Computed values

When Ca3PuN4 [P2/c] is calculated with r2SCAN shifted to the HSE06 gap, the theoretical blueshift of the absorption onset from the bandgap is 0.02 eV, the threshold energy for direct absorption of 10 per micrometer is 1.85 eV, the direct contribution to the absorption coefficient at 589 nm is 18 per μm and the ideal PCE at 0.5 μm absorber thickness (direct transitions only) is 26.8 %.